low-density amorphous InGaZnO$_{4}$ (4.75 g/cm³), O atom (bonded to 2 In, 1 Ga and 1 Zn; 3.12 Å from the defect) at interstitial H (charge +1; as a hydroxyl; nearest metals Zn at 2.5 Å, In at 2.6 Å, Ga at 2.6 Å, Zn at 2.6 Å and Zn at 2.8 Å) by LAK on r²SCAN geometries (remark: such values missed their lab check; a learned potential made the glass; includes a lasting rearrangement of the glass) => nuclear quadrupole coupling constant C_Q of ¹⁷O 2.93 MHz